Calculated properties

formula, system, method, remark, result
alpha-quartz SiO₂, "v_Si-Liᵢ associate, charge -2, spin 1/2, about C1 symmetry, nucleus: Si with 4 O at 1.59 to 1.65 Å, 3.59 Å from the atom with the most spin", r2SCAN on HSE06 geometries, "HSE06, which gave the structure, may spread the hole too far; the isotropic part lacks core polarization", ²⁹Si a_iso 1.83 MHz; silicon-29 dipolar hyperfine coupling constant (A∥ − A_iso)/2 -3.61 MHz
a-InGaZnO₄ (cooling rate 3 K/ps), "O atom (bonded to 2 Ga and 1 Zn at 1.82 to 1.99 Å), pristine, quenched model 7", r²SCAN, such values missed their lab check; a learned potential made the glass, C_Q (e²qQ/h) of ¹⁷O 4.91 MHz; electric-field-gradient (EFG) asymmetry η 0.17
bare Ru(0001), "ordered monolayer of the amine C6H7N (R-NH2 → RNH2*, R = phenyl)", rev-vdW-DF2, "not checked against measurements; a small difference, which magnifies errors", "incremental reaction energy per added molecule (3.17 → 3.97 nm⁻², negative if exothermic) -0.8 eV"